DFT results

## B1 lithium hydride
PET-OMATPES (a learned potential that was trained on r²SCAN), at its own relaxed structure and not DFT's results
formation enthalpy: -0.49 eV atom⁻¹
lab value: formation enthalpy = -21.61 kcal/mol (rock-salt, 298 K)

## Ru2TiSi (Fm-3m)
optB86b-vdW results
formation enthalpy: -0.87 eV atom⁻¹